Simulation summary

HSE06 ΔSCF on r2SCAN+rVV10 geometries gives a Xe atom (no bond to the surface) of reacted XeF2 (split into Xe (with no bond to the surface) and 2 × F (on Hf)) on OH-terminated m-HfO₂(001) (7.6 bridging OH nm⁻²) (surface concentration Γ = 0.95 nm⁻²) (remark: its lab check passed, but had no case like this; other products may be lower) a core-level Xe 3d5/2 binding energy (from the vacuum level of the adsorbate-free surface, calibrated to one measured line) of 675.32 eV.